When Ce_In in GaInZnO4 (space group R3m) (ordered cell, q = +1, no phonon-electron scattering, isotropic average) is calculated with PBEsol (partly with r²SCAN force constants) + T-matrix and Boltzmann transport (remark: the same calculation in r2SCAN missed its lab check on dopants that give free carriers; the defect's scattering is probably a little low; the real, disordered material conducts heat much less well), the threshold defect concentration (lowering the lattice thermal conductivity at 300 K by 10%) is 1.5e+20 cm⁻³.